RPBE//rev-vdW-DF2 gives Mo(N(CH3)2)4 adsorbed on Mo(110) precovered with 3.4 C2H5 per nm² (surface cell area 1.75 nm²) (remark: the same calculation in rev-vdW-DF2 missed its lab check on clean surfaces) an adsorption energy (negative if bound) of 1.55 eV.
r²SCAN+rVV10 gives a full inhibitor layer of aniline (bound by aniline + OH* → C6H6N* + H2O) on hydroxylated wurtzite ZnO(0001), with 5.6 bridging OH per nm² (1.44 nm² cell, 4.9 molecules per nm²) (remark: this method missed its lab check on layers' densities and losses; the full layer is unfavourable at 200 °C and 100 Pa) a mean reaction energy per molecule of 0.07 eV and a reaction energy of putting back the most weakly held molecule of 0.47 eV.
r²SCAN gives interstitially incorporated Na in amorphous La2Si2O7 (q = +1, cell-to-cell mean) (remark: a learned potential made the glass) a Bader charge of Na (at the transition state of migration) of 0.86 e, a net spin moment (at the transition state of migration) of 0 μB, a distance from Na to its nearest atom (at the transition state of migration) of 2.17 Å and a strain energy of the glass (at the transition state of migration) of 1.38 eV.
LAK on r²SCAN geometries predicts that an O atom (bonded to 1 In, 1 Ga and 1 Zn; 3.95 Å from the defect) at an O vacancy (charge 0; the missing O was bonded to 1 Ga and 2 Zn; nearest metals Zn at 1.6 Å, Ga at 1.6 Å, Zn at 2.2 Å, Zn at 2.6 Å and Ga at 3.3 Å) in amorphous In-Ga-Zn oxide (In:Ga:Zn = 1:3:6) (remark: such values missed their lab check; a learned potential made the glass) has a quadrupole coupling C_Q of ¹⁷O of 4.99 MHz.
PBEsol on HSE06 geometries gives Y on Hf's site next to a vacancy of O in monoclinic HfO2 in P21/c (charge 0, spin 1/2, on the O site with 3 Hf at a mean 2.08 Å, about C1 symmetry, nucleus: Hf with 6 O at 2.03 to 2.22 Å, with the most spin) (remark: hardly checked against measurements for such a metal; the orbital term is left out, and may be large; the isotropic part lacks core polarization) an isotropic ¹⁷⁷Hf hyperfine coupling a of 178 MHz and an axial ¹⁷⁷Hf hyperfine coupling b (A∥ = a + 2b) of 14.2 MHz.
a mean-field microkinetic model on optB88-vdW//rev-vdW-DF2 (worse than guessing on published processes) gives thermal Ir ALD on Ir(111) with (EtCp)Ir(COD) as the precursor, CH3CH2I as the first co-reactant and H2 as the second (doses: 10 Pa for 2 s then 100 Pa for 10 s then 100 Pa for 10 s, with 5 s purges, cod: 1,5-cyclooctadiene) (remark: this model missed its lab check; the model has no sink for the precursor's carbon, so any that stays limits growth; no growth of Ir, with solid C favoured; that may be false, as this functional puts deposition too far uphill) a net Ir growth per cycle (200 °C) of 0.00 atoms/nm².
transition-state theory on HSE06-D3(BJ)//r²SCAN+rVV10 gives the etch step (*N)3SiF + HF(g) + H2O(g) → (*N)2SiF2 + *NH + H2O(g) (HF breaking the Si-N back bond, with H2O as the proton's relay) on NH2/NH-terminated a-Si3N4 (4.3 NH2 nm⁻², 4.3 NH nm⁻²) (Si site, starting coordination 1 F (1.61 Å) + 3 N (1.74, 1.74, 1.75 Å), rupture of the 1.74 Å bond, lateral cell area 1.16 nm²) (remark: r2SCAN+rVV10 missed its lab check on barriers; a lower path may exist; its edge-sharing tetrahedra may be unusually reactive; one patch of a glass that a learned potential made; one site of one small amorphous model; the surface is metastable, as it has a lower form) a log10 of the rate constant of crossing the barrier in s⁻¹ (from the adsorbed state, 25 °C) of -21.7, a log10 of the rate constant of crossing the barrier in s⁻¹ (from the adsorbed state, 250 °C) of -6.9 and a log10 of the rate constant of crossing the barrier in s⁻¹ (from the adsorbed state, 600 °C) of 1.0.
r²SCAN+rVV10 gives CNMe adsorbed on hydroxylated α-Al2O3(0001), with 15.3 bridging OH per nm² (undissociated, 0.73 molecules/nm²) a net Bader charge on the adsorbate of 0.01 e and a vacuum level shift on adsorption of -0.03 eV.